PBEsol gives HfZr5In3N3 [Cm] a volume per atom of 17.0 Å³/atom.
PBEsol gives KNaAsH [#156] a volume per atom of 23.9 Å³/atom.
BEEF-vdW gives NiAlH6 [#148] (remark: doubtful: it relaxed to a cell whose proportions differ from the given one's by over 8%) a volume per atom of 8.8 Å³/atom.
optB88-vdW gives ordered AlAs0.25Sb0.75 [#25] a volume per atom of 28.3 Å³/atom.
HSEsol predicts that Fe3Se [#63] has a volume per atom of 14.0 Å³/atom.
r²SCAN gives RbLi2OCl [#123] a volume per atom of 19.9 Å³/atom.
GFN1-xTB (tight binding) gives Ga2AlBP4 [#121] a volume per atom of 19.3 Å³/atom.
MS1 gives ordered Zr0.5Hf1.5Ta [#123] a volume per atom of 20.3 Å³/atom.
r²SCAN predicts that YScCu2O2Se2 [P4mm] has a volume per atom of 15.6 Å³/atom.
r²SCAN predicts that K2PbHfTe4 [#10] (external pressure of 0.5 GPa) has a volume per atom of 34.7 Å³/atom.
r²SCAN gives LiAgHgSiSe3Te [#1] a volume per atom of 26.3 Å³/atom.
PBEsol gives SnGe2SSeTe [#8] a volume per atom of 24.1 Å³/atom.